DFT results

* hydroxylated α-cristobalite SiO2(101) with 4.9 single silanols per nm², reaction O-Cu(dmap)* + H2O → O-Cu(OH)* + Hdmap (co-reactant's ligand exchange; following O-H* + Cu(dmap)2 → O-Cu(dmap)* + Hdmap; the grafted Cu is bonded to one O and one OH of the surface; dmap = 1-dimethylamino-2-propoxo), surface cell area 1.63 nm²: HSE06-D3(BJ)//r²SCAN+rVV10 (remark: r2SCAN+rVV10 missed its lab check on barriers; the reference surface relaxed to a lower form) activation barrier from the adsorbed state 0.96 eV, transition-state energy relative to the separated reactants 0.24 eV, reverse barrier height with respect to the products in their adsorbed state 0.35 eV, overall energy barrier including desorption (largest rise from any state to a later one) 2.09 eV